Computed values

At the DFT-HSE06 level, the (10-10) surface of Y3NiCu2Al3 (P-62m) (6.0 Å thin film) shows a calculated band gap of 0.00 eV.
According to DFT-PBEsol, Y(W) in D019 WIr3 (25% Y substitution) has a D(E) averaged from about 0.4 eV below to about 0.4 eV above EF of 0.457 states/eV per atom.